r²SCAN predicts that NiPd3Si4 (P21/m) has a volume of 14.1 Å³ per atom.
HSE06 gives a (0001) slab of K3CO3F (R-3c, No. 167) (terminated by a half-occupied layer of F over K3CO3, from the bulk band edges) an electron affinity of -0.24 eV.
r²SCAN predicts that neutral Va_Se in NiAs-type titanium(II) selenide (μ_Se at the Se-rich limit) (remark: Another defect let the crystal relax to a form that is 12 meV per atom lower, so the crystal is unstable at 0 K, and these numbers are for the undistorted form) has a formation energy of 4.43 eV.
r²SCAN with HSE06 band edges predicts that Mg_Ga in AlGa3P4 (I-42m, No. 121) (Wyckoff 4d, x = 0, y = 0.5, z = 0.25, most favourable chemical potentials for this defect) has a formation energy with Fermi level in mid gap of 0.47 eV.
r²SCAN gives a randomly substituted solid solution of Co0.254Al0.746 (Fm-3m, No. 225) (remark: The cell didn't keep the structure that is given, since its atoms moved up to 2.0 Å from their sites and it was strained by 9%, so its values are those of a distorted form) a formation energy of -0.18 eV per atom.
r²SCAN+rVV10 with HSE06 band edges gives Se_i in silicon(IV) selenide (P21/c, No. 14) a transition level above valence band (+1/0) of 0.33 eV, a transition level below conduction band (+1/0) of 2.75 eV, a transition level above valence band (0/-1) of 2.69 eV, a transition level below conduction band (0/-1) of 0.40 eV, a transition level above valence band (-1/-2) of 2.81 eV and a transition level below conduction band (-1/-2) of 0.27 eV.
DD-RSH-CAM predicts that Zn_i in zinc-blende indium monoarsenide (F-43m, No. 216) has a transition level above valence band (+2/+1) of 0.46 eV, a transition level below conduction band (+2/+1) of 0.01 eV, a transition level above valence band (+1/0) of 0.47 eV and a transition level below conduction band (+1/0) of 0.00 eV.
r²SCAN predicts that a (10-10) slab of cesium lead fluorocarbonate (P-6m2, No. 187) (terminated by PbF over O and, on the other side, terminated by Cs over 2 O) has a mean surface energy of 0.29 J/m² and a mean tensile surface stress averaged over directions of 0.9 N/m.
r²SCAN gives a (22-1) slab of KHoW (C2/c, No. 15) (terminated by O over KWO) (remark: 4f levels left out) a computed gap at face of 3.87 eV.
r²SCAN predicts that B on Si's site next to O on N's site in beta-Si3N4 (P63/m) has a transition level above valence band (0/-2) of 4.47 eV.
r²SCAN predicts that the (0001) surface of CaIr2O6 (P-31m) (ending in half a plane of Ca over 3 O) has a moment within spheres of topmost atoms (Ir) of 0.67 μB.
r²SCAN gives a (010) slab of Ru2SrBa3O9 (C2/c, No. 15) (terminated by 2 Ba (out of Ba2Ru2) over 2 O, 2 O, 2 Ru (out of Ba2Ru2) and 4 O) a filled surface states above valence top of 0.12 eV and a tensile surface stress averaged over directions of 1.0 N/m.
r²SCAN on a learned potential's paths predicts that O migration by the vacancy mechanism in Bi2CuO4 (P4/ncc) (charge: -2, path: the easiest that leads in all three directions) has a migration barrier in all three directions of 0.68 eV.
r²SCAN predicts that Sb in dilute solid solution in ε-Fe2N-type tungsten hemicarbide (remark: it replaces W; with a chemical potential of 0.0 eV for the replaced atom) has a heat of solution from its element of 4.50 eV.
r²SCAN gives the Co–Ni exchange defect in NiCoSi4 (P4/mmm, No. 123) (charge: 0) an energy to exchange two nearby atoms of 0.04 eV.
r²SCAN with HSE06 band edges gives C_O in rock-salt baria (Fm-3m, No. 225) (remark: further charges may be stable) a zero phonon line (hole capture at charge +3) of 2.38 eV and a relaxation energy (hole capture at charge +3) of 2.34 eV.
HSE06 gives the (Sn_Si–N_i) defect complex in diamond cubic elemental silicon (Fd-3m, No. 227) a transition level above valence band (+1/0) of 0.62 eV, a transition level below conduction band (+1/0) of 0.52 eV, a transition level above valence band (0/-1) of 1.05 eV and a transition level below conduction band (0/-1) of 0.09 eV.
PBE0 gives Cl on O's site next to S on O's site in beta-Ga2O3 (C2/m) (remark: Cl_O–S_O(+5) may not be converged; S_O(+4) may not be converged; the host may rearrange around S_O(+4)) a binding energy (positive if they attract) (Cl_O(+1) + S_O(+4) → Cl_O–S_O(+5)) of -0.84 eV.
CCSD(T) embedded in RPA+ gives interstitial silver diffusion in tetragonal tin(II) oxide (+1 charge state) (remark: this method missed its lab check) a migration barrier (within the (0 0 1) plane) of 0.46 eV.
r²SCAN predicts that a (010) slab of TaScCa2O6 (P21/m, No. 11) (terminated by Ca2O2 over 2 O, from the bulk band edges) has an ionization energy of 4.53 eV.
r²SCAN predicts that a (100) slab of alpha-Cr2Ti (terminated by a half-occupied layer of Cr over Ti) has a tensile surface stress averaged over directions of 3.3 N/m.
r²SCAN on a learned potential's paths gives interstitial molybdenum diffusion in Cr3Si-type AlMo3 (path: the easiest) a migration barrier of 0.51 eV.
r²SCAN predicts that La2Si3O9 (P63/m) has a formation energy of -3.35 eV per atom.
HSE06 predicts that F on O's site next to N on O's site in InGaZnO4 (P2/m) (an ordered alloy) has a binding energy (positive if they attract) (Fermi level at mid-gap) of 0.04 eV, a binding energy (positive if they attract) (Fermi level at the conduction band's bottom) of 0.62 eV and a binding energy (positive if they attract) (between neutral defects) of 1.48 eV.